Calculated properties

When malayaite (CaSnSiO₅) is calculated with HSE06, the theoretical least direct gap is 5.43 eV and the theoretical band gap with spin-orbit coupling is 5.33 eV. We ran r2SCAN on YMg₅Pd₆ [P2/m] and found that its formation energy is -0.73 eV per atom. We ran r2SCAN on the (01-12) surface of La3Pd4 [R-3] and found that its surface energy is 1.00 J/m². We ran r2SCAN on a (011̄2)-oriented CaHgO₂ surface [R3̄m] and found that its surface energy is 0.48 J/m². When RuTaO4 [C2/m] is calculated with r2SCAN (remark: the magnetic order is undecided), the largest atomic moment is 0.60 μB, the magnetisation is 0.00 T, the size of the spin polarisation at Fermi level is 0.00 % and the lead of parallel spins over the best other order is -2 meV per magnetic atom. When a (010)-oriented Mn₅FeCo₆ surface [Cmmm] is calculated with r2SCAN, the work function is 4.39 eV. We ran r2SCAN on Li₅AlSi₂O₈ [P2₁] and found that its volume is 9.9 Å³ per atom. We ran HSE06 on NbGa₁₅Bi₈P₈ [C2] and found that its theoretical band gap is 0.86 eV. We ran r2SCAN on a (001)-oriented La₂MgO₄ surface [Cmce] and found that its surface energy is 1.11 J/m². When Ag₂BeSnS₄ [I4̄2m] is calculated with r2SCAN+rVV10, the density is 4.69 g/cm³, the energy above competing phases is 51 meV/atom and the cohesive energy is 3.74 eV/atom. We ran PBEsol on a (110)-oriented ordered In₀.₅Al₀.₅Bi surface [I4̄2d] and found that its ionization energy is 4.24 eV. When a (107)-oriented ordered Ta₀.₄Nb₀.₆ surface [I4/mmm] is calculated with r2SCAN, the work function is 4.30 eV. We ran r2SCAN+U on Pᵢ in distorted infinite-layer CaFeO₂ (remark: with one O atom pushed out of its site) and found that its volume that one added P atom takes up is 32.9 Å³. We ran r2SCAN on the (120) surface of La5B4N9 [Pbcm] and found that its surface energy is 1.27 J/m². When Cd24Zn7MnO32 [Cm] is calculated with r2SCAN, the magnetic moment is 0.00 μB per atom. We ran r2SCAN on Hf2Zr2N3 [C2/m] and found that its volume is 13.5 Å³ per atom. We ran r2SCAN+rVV10 on Cu₂CdSiS₄ [Pmn2₁] and found that its theoretical least direct gap is 1.45 eV. As measured, it has a band gap of 2.45 eV (orthorhombic). We ran r2SCAN on Tl₂SnO₃ [Pnma] and found that its density is 9.10 g/cm³, its energy above competing phases is -27 meV/atom and its cohesive energy is 3.95 eV/atom. When Hf₂CuGa₃ [R3̄m] is calculated with r2SCAN, the shear modulus is 89 GPa and the Young's modulus is 220 GPa. We ran r2SCAN+rVV10 on a (110)-oriented Sn₂GeO₆ surface [P4₂/mnm] and found that its semilocal ionisation energy is 8.14 eV and its semilocal electron affinity is 6.26 eV. When a (001)-oriented LaSc₂Si₄ surface [Immm] is calculated with r2SCAN, the work function is 2.92 eV. When NaLaNi [Cmcm] is calculated with r2SCAN, the density is 4.16 g/cm³, the energy above competing phases is 48 meV/atom, the cohesive energy is 3.35 eV/atom and the states at Fermi level is 0.59 per eV per atom. We ran G0W0@HSE06 (with r2SCAN's spin-orbit coupling added) on Zn₈MoP₈Se₇S₁₆ [Cm] (start: HSE06) and found that its least direct gap by G0W0 from HSE06 with spin-orbit coupling is 1.61 eV and its excess of the least direct gap over the band gap by G0W0 from HSE06 with spin-orbit coupling is 0.17 eV. When sodium trivanadate [P2₁/m] is calculated with r2SCAN, the formation energy is -2.50 eV per atom.